Within r²SCAN, CaScMgPt2 [I-4m2] is found to have an imaginary dielectric function ε_2 (interband only) at 3 eV of 10 and an imaginary dielectric function ε_2 (interband only) at 5 eV of 8.2.

tetragonal Ba1 In6 Ni1 [P4/mmm] was studied in r²SCAN, where its magnitude of the Ni quadrupole coupling constant equals 6.81 MHz and its highest ν_NQR(Ni) equals 3.41 MHz.